Computed values

According to MS0, Mn2Ag5Ga intermetallic (Pbam, orthorhombic) (remark: not the ground state; doubtful: it includes the strain energy of another functional's geometry) has a formation energy from the elements of 0.0 eV per atom. According to SevenNet-0 (machine-learned potential), copper zinc lead selenide (Cu2ZnPbSe4) (I-42m, tetragonal) has a formation energy from the elements of -0.3 eV per atom. At the LDA level, face-centered cubic Ar shows a calculated E_g^dir of 8.476 eV. Experimentally, it has a band gap of 14.17 eV (solid, exciton absorption spectrum). According to r2SCAN, BaSn intermetallic (P6_3/mmc, hexagonal) (in the BaBi lattice) has a mean Fermi velocity ⟨v_F⟩ of 2.879 10⁵ m/s. According to PBEsol, CsFeF6 (R-3) has a mean atomic volume of 17 Å3/atom. At the MACE-MPA-0 (machine-learned potential) level, Ir4Cu intermetallic (I4/m, tetragonal) shows an arithmetic mean of the Voigt and Reuss shear moduli of 139.7 GPa, an E_VRH of 369.0 GPa, a single-crystal elastic constant C11 of 507.4 GPa, a single-crystal elastic constant C12 of 258.7 GPa, a single-crystal elastic constant C13 of 270.0 GPa and a single-crystal elastic constant C33 of 470.5 GPa. According to BEEF-vdW, manganese niobium oxide (MnNbO3) (R-3c, rhombohedral) (FM) has a calculated VBM–CBM gap of 0.0 eV. At the PBEsol level, iron cobalt boride (FeCo3B4) (Pm, monoclinic) (-2.25% uniaxial deformation along [010]) shows a DOS within ~0.2 eV of E_F of 0.536 states/eV per atom, a DOS spin polarization near E_F of -40.21 %, a largest local magnetic moment (spin contribution) of 0.870 μB, a strain energy per atom of 3.982 meV per atom and a uniaxial stress (+ tensile, − compressive) of -7.537 GPa.